{"compound": "tetragonal CaCu₂Zn₂", "space_group": "I4/mmm, no. 139", "method": "r2SCAN", "unit cell dimension a [Å]": 4.105, "unit cell dimension c [Å]": 10.26}